DFT results

Within r2SCAN, CsSbS2 (C2/c) is found to have a r2SCAN-calculated ε_inf of 4.34.
Within r2SCAN, Yb3BaO4 (I4/mmm) is found to have an E_f of -2.92 eV/atom.
Within r2SCAN, Lu2Te4O11 (C2/c) is found to have a magnetic moment of 0.00 μB per atom.
Within r2SCAN+U, LiNi2O4 (P2/m) is found to have a magnetic moment of 0.14 μB per atom.
ThNa2S3 (P63/mmc) was studied in r2SCAN+rVV10, where its magnetic moment equals 0.18 μB per atom.
CrAs2O7 (P1) was studied in r2SCANh, where its calculated band gap equals 1.39 eV.
Cs2PbF6 (P-3m1) was studied in HSE06, where its calculated min. direct gap equals 5.94 eV and its density equals 5.20 g/cc.
Within PBE, Os5Ta2SiB2 (P4/mbm) is found to have an average volume per atom of 12.9 A^3/atom.